| Crystal | System | Method | Remark | Relative contribution of the named vibration to the band [%] |
|---|---|---|---|---|
| Si(100)-(2×1) with the dangling bond of each dimer atom saturated by H | band of the rock of CH3 bonded to C (mixed with the motion of the slab's own bonds; skeletal bend at Mo bonded to three N and Si; the 5th highest in wavenumber of 5 such; one mode per cell) at the reacting site after the step Si-H* + Mo(NtBu)2(NMe2)2 → Si-Mo(NtBu)2(NMe2)* + HNMe2, 1.2 nm² cell | r2SCAN+rVV10 | the product may have lower forms; less sure, as it couples to atoms that were held | 24 |